Calculated properties

zinc-blende GaAs [F-43m], B at the Ga position neighboring O at the As position, charge 0, spin 1/2, about C3v symmetry, nucleus: As with 4 Ga at 2.45 to 2.46 Å, 5.85 Å from the atom with the most spin, mean of 3 alike by HSE06 (remark: this charge is never the stable one) => quadrupole coupling eQVzz/h of ⁷⁵As 3.47 MHz, field-gradient asymmetry η 0.89, net spin on the atom (in its Voronoi cell) 0.021 electrons, net s spin on the atom (in its PAW sphere) 0.003 electrons, net p spin on the atom (in its PAW sphere) 0.009 electrons